Calculated properties

crystal, space group, case, theory, remark, result
α-Al₂O₃, -, "nearest-neighbor C_O–La_Al pair, charge +1, spin 1/2, about C1 symmetry, nucleus: Al with 6 O at 1.83 to 2.03 Å, 2.53 Å from the atom with the most spin", DD-PBE0 on HSE06 geometries, this charge is never the stable one; the isotropic part lacks core polarization, ²⁷Al Fermi contact coupling A_iso 16.4 MHz; axial part b of the aluminum-27 hyperfine interaction (A∥ = A_iso + 2b) 1.38 MHz
gaseous SiH2(CO), -, name: carbonyldihydridosilicon, binary-encounter-Bethe (BEB) theory on G0W0 levels//ωB97X-D3(BJ), not checked against measurements, total electron-impact ionization cross section at 70 eV 7.46 Å²; total electron-impact ionization cross section at 100 eV 7.11 Å²; total electron-impact ionization cross section at 200 eV 5.52 Å²; total electron-impact ionization cross section at 500 eV 3.20 Å²; total electron-impact ionization cross section at 1000 eV 1.93 Å²
hydroxylated (001) surface of monoclinic HfO₂ with 7.6 bridging OH groups per nm², -, "surface Hf atom (bonded to 6 O, and to Cl of the adsorbate; 1.1 Å below the adsorbate-free surface's top heavy atom) beside the adsorbed product of the step O-H* + AlMe2Cl → O-AlMeCl* + CH4, areal coverage of 0.95 per square nanometer", r2SCAN ΔSCF on r2SCAN+rVV10 geometries, "its lab check passed, but had no case like this; its calibration, in a metal, may not carry over; the product may have lower forms; less sure for a transition metal in a compound", binding energy Eb of the hafnium 4f7/2 level with respect to the vacuum level of the surface without adsorbates (calibrated to one measured line) 21.43 eV
Ni₂Si, Pnma, "point defect Ir_Si, Δμi ≤ 0 and vacancy E_f ≥ 0 as the only bounds on the rich limits, no limits from other compounds", optB86b-vdW on r2SCAN geometries, not checked against measurements, heat of solution of bulk iridium at the Ni-rich limit 0.91 eV; heat of solution of bulk iridium at the Si-rich limit 2.52 eV
tetragonal (P42/nmc) ZrO2 with N on 3.12% of the anion sites and compensating vacancies on 1.56% of the O sites, -, "clamped to the polar phase's (001) plane at -2% biaxial strain, in its own lowest orientation, Zr32O61N2 cell", r2SCAN+rVV10, this method missed its lab check, "energy difference from the polar Pca2_1 film, E − E_film(Pca2_1) -0.3 meV per formula unit"
amorphous ternary oxide containing indium and gallium in a mole ratio of 1 to 2, -, "O atom (bonded to 2 In and 1 Ga; 2.36 Å from the defect) at an O vacancy (charge +2; the missing O was bonded to 2 In and 1 Ga; nearest metals Ga at 2.0 Å, In at 2.1 Å, In at 2.5 Å, In at 3.0 Å and In at 3.2 Å)", HSE06 on r2SCAN geometries, such values missed their lab check; a learned potential made the glass, ¹⁷O quadrupole coupling constant (C_Q) 5.93 MHz
interstitial H in the subsurface region of the Mo/Si-terminated tetragonal MoSi₂(110) surface, -, "H coverage 9.3 atoms/nm² (5 per cell), most weakly bound atom at its most stable subsurface site within 2.15 Å of the surface, the rest staying adsorbed", rev-vdW-DF2, -, H z-coordinate relative to the top atoms of the clean slab (positive towards vacuum) -0.70 Å; distance between H and the closest Si atom 1.72 Å; distance between H and the closest Mo atom 1.76 Å; distance from H to its nearest H neighbor in the adlayer 2.47 Å; H Bader charge -0.58 e
gaseous TaF4(NHtBu), -, name: (tert-butylamido)tetrafluorotantalum, G0W0@ωB97X-D3(BJ)//ωB97X-D3(BJ), not checked against measurements, "vertical ionization energy from occupied level 1 (counted from the HOMO, degenerate levels as one) 10.4 eV; vertical ionization energy from occupied level 2 (counted from the HOMO, degenerate levels as one) 12.2 eV; vertical ionization energy from occupied level 3 (counted from the HOMO, degenerate levels as one) 12.8 eV; vertical ionization energy from occupied level 4 (counted from the HOMO, degenerate levels as one) 13.2 eV; vertical ionization energy from occupied level 5 (counted from the HOMO, degenerate levels as one) 13.6 eV; vertical ionization energy from occupied level 6 (counted from the HOMO, degenerate levels as one) 13.8 eV"
"Zr-substituted Zn₀.₆₇Mg₀.₃₃O in the zinc blende structure, 2.08% of cation sites, charge-balanced by empty cation sites (2.08% of cation sites)", -, "zero pressure, one Zn₃₀Mg₁₆ZrO₄₈ SQS", HSE06 on r2SCAN+rVV10 geometries, not checked against measurements, energy relative to the wurtzite phase 46.2 meV per formula unit
"In-Ga-Zn oxide (amorphous, 1:2:1 metal atomic ratio)", -, "Ga atom (with a share of the trapped electrons; neighbours O at 1.90, 1.93, 2.12 and 2.31 Å; nearest metal Ga at 2.70 Å; 1.53 Å from the defect) at an O vacancy (charge 0; the missing O was bonded to 1 In and 2 Ga; nearest metals Ga at 1.5 Å, Ga at 1.6 Å, In at 2.3 Å, Zn at 2.9 Å and Zn at 2.9 Å)", r2SCAN, such values missed their lab check; a learned potential made the glass, ⁷¹Ga C_Q 24.5 MHz; electric-field-gradient (EFG) asymmetry η 0.44
polar orthorhombic ZrO₂ with Ce substituting for 6.25% of the cations, -, "ε = +1% (biaxial), (111) film, Zr₃₀Ce₂O₆₄ SQS supercell, uniform P reversal, oxygen moving across the cation planes via a Pbcm structure", r2SCAN+rVV10, -, average displacement of the anions with respect to the cations 0.747 Å; path-averaged Z* per anion -2.03 e
amorphous Ga-Zn oxide (Ga:Zn = 1:2), -, "Ga atom (bonded to 4 O; 2.96 Å from the defect) at interstitial H (charge -1; as a hydroxyl; nearest metals Zn at 2.5 Å, Ga at 2.5 Å, Zn at 2.6 Å, Ga at 2.7 Å and Zn at 2.8 Å)", LAK on r2SCAN geometries, "such values missed their lab check; a learned potential made the glass; it may ionize in a larger cell; metals trap two of the electrons, and in HSE06 such forms are almost never as stable as charge +1", ⁷¹Ga C_Q 7.4 MHz
amorphous ternary oxide containing gallium and zinc in a mole ratio of 1 to 1, -, "O atom (bonded to 2 Ga and 1 Zn; 2.03 Å from the defect) at an O vacancy holding one H (charge +1; as H on metal; the missing O was bonded to 2 Ga and 1 Zn; nearest metals Ga at 1.8 Å, Ga at 1.9 Å, Zn at 2.6 Å, Zn at 2.9 Å and Ga at 3.3 Å)", HSE06 on r2SCAN geometries, such values missed their lab check; a learned potential made the glass, ¹⁷O quadrupole coupling constant (C_Q) 5.23 MHz
"TiN(111), with a full layer of NH in the places of the next N", -, "surface N atom (bonded to H and 3 Ti, and to Ti of the adsorbate; donating an H bond to I; 0.1 Å above the adsorbate-free surface's top heavy atom; one of 2 alike) beside the adsorbed product of the step N-H* + TiI4 → N-TiI3* + HI, coverage 1.08 per nm²", PBEsol ΔSCF on r2SCAN+rVV10 geometries, "its lab check passed, but had no case like this; an idealized termination; the product may have lower forms", N 1s core-level binding energy relative to EF (calibrated against one experimental peak) 397.10 eV; N 1s binding energy shift relative to the substrate peak -0.34 eV
exchange reaction ScHCl₂(g) + BH₃(g) → ScH₂Cl(g) + BH₂Cl(g), -, -, PW6B95-D3(BJ)//ωB97X-D3(BJ), not checked against measurements, enthalpy change of the reaction at 298 K 127.6 kJ mol⁻¹
solid Al2Ni(acac)4(OiPr)4, -, "molecular crystal, space group Ccce, 2 formula units per primitive cell", r2SCAN+rVV10//rev-vdW-DF2, the same calculation in rev-vdW-DF2 missed its lab check on differences between like compounds, magnitude of the static lattice energy (vibrations neglected) 192.8 kJ mol⁻¹; latent heat of sublimation at 298 K 190.6 kJ mol⁻¹
"aqueous conversion of [Zr(C6H5O7)(OH)2(H2O)2]⁻ (capped octahedral, singlet, ligand bound by 1 alcohol O and 2 carboxyl O, protonated at carboxyl O) to [Zr(C6H5O7)(OH)2(H2O)]⁻ (octahedral, singlet, ligand bound by 1 alcohol O and 2 carboxyl O, protonated at carboxyl O)", -, "balanced by liquid water; ligand, in any protonation state: citrate", LC-ωPBE-D3(BJ)/SMD//B3LYP-D4 with no outer waters, not checked against measurements, standard-state Gibbs free energy change (25 °C) -11.2 kJ mol⁻¹
beta-Ga₂O₃, -, "nearest-neighbor Li_Ga–Sn_Ga pair, charge +1, spin 1, on the Ga site with 4 O at a mean 1.84 Å and the Ga site with 6 O at a mean 2.00 Å, about Cs symmetry, nucleus: O with 2 Ga at 1.89 to 2.01 Å and 1 Li at 1.93 Å, with the most spin, mean of 2 alike", r2SCAN on HSE06 geometries, in a test radical the isotropic part was over 25% off the all-electron value, "isotropic ¹⁷O hyperfine constant A_iso -50.5 MHz; axial component of the ¹⁷O hyperfine tensor, (A∥ − A_iso)/2 -57.9 MHz"
polar orthorhombic (Pca21) HfO2 with Lu on 6.25% of the cation sites and compensating vacancies on 1.56% of the O sites, -, "(111) film at -2% biaxial strain, one quasi-random Hf30Lu2O63 cell", r2SCAN+rVV10, -, mean Born charge of lutetium 3.85 e; mean Born charge of hafnium 5.17 e; mean Born charge of oxygen -2.59 e
amorphous InGaZnO4, -, "O atom (bonded to 2 In and 2 Zn; 3.50 Å from the defect) at an O vacancy (charge +2; the missing O was bonded to 1 In, 1 Ga and 2 Zn; nearest metals Zn at 1.9 Å, Ga at 2.0 Å, Zn at 2.4 Å, In at 2.5 Å and Ga at 3.2 Å)", LAK on r2SCAN geometries, such values missed their lab check; a learned potential made the glass, ¹⁷O quadrupole coupling constant (C_Q) 3.77 MHz
ZnS, F-43m, "Mg on Zn's site at the perfect screw dislocation, Burgers vector 1/2⟨110⟩, line along ⟨110⟩, core structure: shuffle set, in the middle of a six-membered ring, one defect per 15.2 Å of line", r2SCAN, this method missed its lab check in Si, "Eb to the dislocation (Eb > 0 attractive), EF − E_VBM = 0.12 eV 0.32 eV; Eb to the dislocation (Eb > 0 attractive), EF − E_VBM = 2.52 eV 0.32 eV"
"bare WC(0001), ending in W", -, "ordered monolayer of the amine C18H39N (R-NH2 → RNH2*, R = octadecyl), 5.47 molecules per nm², 2 per cell", r2SCAN+rVV10 on rev-vdW-DF2 geometries, this kind of calculation missed its lab check; such changes were mostly too negative, ΔΦ -3.22 eV
"In-Ga-Zn oxide (amorphous, 2:1:1 metal atomic ratio)", -, "O atom (neighbours Ga at 1.84 Å (which has 4 O), Ga at 1.90 Å (4 O), In at 2.14 Å (5 O); 2.1 Å from the defect) at an O vacancy (charge +2; the missing O was bonded to 1 In, 2 Ga and 1 Zn; nearest metals In at 1.9 Å, Ga at 2.2 Å, Zn at 2.2 Å, Ga at 2.3 Å and Zn at 2.9 Å)", HSE06 ΔSCF on r2SCAN geometries, "not checked against measurements; a learned potential made the glass; without the cell's charged background, about 0.2 eV higher per unit of positive charge", oxygen 1s core-level binding energy minus its mean value in the film without defects 0.68 eV
the reaction cyclo[CH2CHCHCHCHCH]* → C6H6* + H* on Rh(100), -, -, optB88-vdW//rev-vdW-DF2, not checked against measurements, "reaction energy E_rxn, non-interacting separate adsorbates -0.77 eV"
the gas-phase silylation CoCl2 + Si2H6 → Co(SiH3)Cl + SiH3Cl, -, -, transition-state theory with Eckart tunneling on CCSD(T)//ωB97X-D3(BJ), "not checked against measurements; its basis overbinds saddles with such heavy atoms, so the barrier is probably too low", log10 of the bimolecular rate constant in cm³/(molecule·s) at 100 °C (high-pressure limit) -24.8; log10 of the bimolecular rate constant in cm³/(molecule·s) at 200 °C (high-pressure limit) -22.3; log10 of the bimolecular rate constant in cm³/(molecule·s) at 300 °C (high-pressure limit) -20.7; log10 of the bimolecular rate constant in cm³/(molecule·s) at 400 °C (high-pressure limit) -19.5
ordered Hf₀.₅Zr₀.₅O₂, Pc, "nearest-neighbor F_O–La_Hf pair, ordered alloy, lowest-energy configuration for each charge state", r2SCAN, not checked against measurements, ε(1-/2-) − Ev 4.45 eV; pressure derivative of the (-1/-2) level position above the valence-band maximum 12 meV/GPa; pressure coefficient of the energy separation from the (-1/-2) level up to the CBM 1 meV/GPa
Si, P6₃/mmc, "hexagonal-diamond structure, in shear on (0001) along [2-1-10], other stresses relaxed", r2SCAN, -, small-strain shear modulus 54 GPa
bare β-Si₃N₄ (0001) surface, -, "F atom (in F2S; bonded to S; F-S 1.57 Å) of reacted SF6 (split into F2S (on N) and 4 × F (on Si)), areal coverage of 0.67 per square nanometer", r2SCAN on r2SCAN+rVV10 geometries, "the surface is metastable, as it has a lower form; other products may be lower", "Bader atomic charge q(F) in the electronic ground state -0.69 e; Bader atomic charge q(F) in the core-hole final state, hole charge counted 0.03 e; Bader electrons gained by the adsorbate upon core-hole creation (overestimates the charge transfer) 0.52"
"α-quartz SiO₂(0001) with 9.7 geminal silanol groups per nm², after substitution of F for OH at 6.3 per nm²", -, "recoil ejection of SiF2 from the surface, single trajectory, 17.77 eV kick to the whole SiF₂ group along the outward normal (2 Si-O surface bonds, Si 1.28 Å below the topmost atom), 1.44 nm² cell at 0 K, fragment taken as the kicked atoms with the ligands they carried, less any lost on the way", r2SCAN molecular dynamics, "may be off, as the trajectory didn't conserve energy well", maximum restoring force on the departing fragment 9.43 eV/Å; upward displacement of the departing fragment at the peak retarding force 1.28 Å
bare InP(110) facet, -, "reaction TiCl4 → TiCl3* + Cl* (dissociative adsorption), slab model with a 1.47 nm² lateral cell", r2SCAN+rVV10, -, "zero-point energy correction to the activation energy from the adsorbed state 0.00 eV; ZPE correction to the apparent activation barrier, measured from the separated reactants 0.01 eV; zero-point energy correction to the adsorption energy before reaction 0.01 eV; ΔZPE of reaction (separated reactants → product) 0.01 eV"
diffusion of the pair of substitutional Zr and a vacancy on Ru sites in bulk CsCl-type RuAl, -, -, r2SCAN, not checked against measurements, Em 2.52 eV
monoclinic ZrO₂, -, "nearest-neighbor Ga_Zr–N_O pair, charge +1, spin 1/2, on the O site with 3 Zr at a mean 2.09 Å, about C1 symmetry, nucleus: O with 3 Zr at 2.03 to 2.19 Å, 2.84 Å from the atom with the most spin", r2SCAN on HSE06 geometries, this charge is never the stable one, eQV_zz/h at the ¹⁷O nucleus 0.66 MHz; net spin within the atom's Voronoi cell 0.021 electrons